Computed values

With MACE-MPA-0 (machine-learned potential), we obtain for PtPdNi₃ in Imm2, no. 44 a formation energy from the elements of 0.01 eV per atom. Calculations on In3Al2P5 in R-3m with PBEsol yield an average DOS within approximately ±0.2 eV of the Fermi level of 0.454 states/eV per atom.